First-principles data

| Compound | Symmetry | Case | Method | Remark | Result |
|---|---|---|---|---|---|
| solid Cr(C9H10S)(CO)3 (C9H10S has SMILES CC1SCc2ccccc21) | - | molecular crystal, space group P21, 2 formula units per primitive cell | rev-vdW-DF2 | - | density 1.628 g/cm^3; lattice constant along the unique axis 8.798 Å; lowest optical phonon frequency ω_opt(Γ) 34 cm-1 |
| reaction Al(N(CH3)2)(Me-amd)* → Al(N(CH3)2)* + Me-amd* on Al/Cu-terminated θ-CuAl2(101) | - | Me-amd: N,N'-dimethylacetamidinate | harmonic transition-state theory on rev-vdW-DF2 | this method missed its lab check on barriers; the saddle has no imaginary mode on a rigid slab | log10 k_fwd (s⁻¹) at 200 °C 0.5; log10 k_fwd (s⁻¹) at 300 °C 2.3; log10 k_fwd (s⁻¹) at 400 °C 3.5; common logarithm of the rate constant of the back reaction in s⁻¹ per site, at 300 °C and unit coverages 7.1 |
| ordered Mg0.5Zn0.5Se | P-4m2 | Ag_Zn defect, an ordered alloy | HSE | a further charge may be stable | most positive stable charge state 0.00 e; lowest thermodynamically stable charge state -1 e |
| SiH3SiH2 on Cl-precovered Ir(111) (7.8 Cl/nm²) | - | 1.03 nm² cell | rev-vdW-DF2 | this method missed its lab check on clean surfaces; a bond is so stretched that an adsorbate may be little more than its pieces; the search may have missed a lower arrangement of the layer | reaction energy of formation from gaseous SiH4 and gaseous H2 -2.26 eV |
| CH4 on bare alpha-Al2O3(1-102) | - | coverage 0.82 per nm², intact | ωB97M-V//r2SCAN+rVV10 | - | ΔE_ads (negative means binding) -0.33 eV |
| h-boron nitride | P6_3/mmc | N_B defect, net spin 1 μB at charge +1 and 0 μB at charge 0 | HSE | such values missed their lab check | Franck–Condon energy E_FC in final charge state +1, from the ground-state geometry of initial charge state 0 1.02 eV; Huang-Rhys parameter for charge state +1, from the relaxed geometry of charge state 0 29; effective harmonic phonon energy of the q = +1 potential energy curve in the +1/0 configuration coordinate diagram 32 meV; Franck–Condon energy E_FC in final charge state 0, from the ground-state geometry of initial charge state +1 0.88 eV; Huang-Rhys parameter for charge state 0, from the relaxed geometry of charge state +1 12; effective harmonic phonon energy of the q = 0 potential energy curve in the +1/0 configuration coordinate diagram 70 meV |
| a-HfO2 surface, OH coverage 6.7 nm⁻² | - | reaction O-H* + ZnEt2 → O-ZnEt* + C2H6 (first ligand exchange), 1.19 nm² cell | RPBE//r2SCAN+rVV10 | not checked against measurements; one patch of a glass that a learned potential made | adsorption energy before reaction (negative if bound) 0.60 eV; energy of the separated products relative to the separated reactants -0.95 eV; reaction energy for the lowest-energy site found, between separated reactants and separated products -0.94 eV; ΔE_rxn from the separated reactants to the adsorbed products, prior to desorption -0.81 eV; desorption energy of the volatile product -0.14 eV |
| beta-gallium oxide | - | nearest-neighbor Zn_Ga–H_i pair, on the Ga site with 4 O neighbours at a mean 1.84 Å, net spin 1 μB at charge +1 and 0 μB at charge 0 | r2SCAN + one-dimensional multiphonon theory with HSE06 coupling | the host also self-traps holes; from an extrapolated curve; such values missed their lab check badly, and real capture can be far faster | σ_p (direct multiphonon, 300 K, q = 0) 6.7e-18 cm² |
| gaseous Se(NH2)(NEt2)⁺ | - | doublet, cation of: amido(diethylamido)selenium | ωB97X-D3(BJ) | the ion is at best metastable | shortest central atom–ligand distance d(Se–N) 1.783 Å; longest center-to-ligand Se–N distance 1.791 Å; angle N-Se-N 100 degrees |
| gaseous BH2F | - | name: fluoroborane | binary-encounter-Bethe (BEB) theory on G0W0 levels//ωB97X-D3(BJ) | not checked against measurements | total electron-impact ionization cross section at 15 eV 0.134 Å²; total electron-impact ionization cross section at 20 eV 0.696 Å²; total electron-impact ionization cross section at 30 eV 1.92 Å²; total electron-impact ionization cross section at 50 eV 3.06 Å²; total electron-impact ionization cross section at 70 eV 3.46 Å²; total electron-impact ionization cross section at 100 eV 3.55 Å² |
| YAG (YAG) | - | B_i defect | r²SCAN | the spin is unsure; a lower state may be missing; this charge state isn't settled | μ_B in the PAW sphere at defect charge state q = 0 0.25 μB; μ_B in the PAW sphere at defect charge state q = -2 0.28 μB |
| amorphous Ga-Zn oxide (Ga:Zn = 1:1) | - | O atom (bonded to 1 Ga and 2 Zn; 2.93 Å from the defect) at an O vacancy holding one H (charge +1; as H on metal; the missing O was bonded to 2 Ga and 1 Zn; nearest metals Zn at 1.9 Å, Ga at 2.0 Å, Ga at 3.1 Å, Zn at 3.3 Å and Zn at 3.5 Å) | r²SCAN | such values missed their lab check; a learned potential made the glass | nuclear quadrupole coupling constant C_Q of ¹⁷O 5.54 MHz; η_Q 0.19 |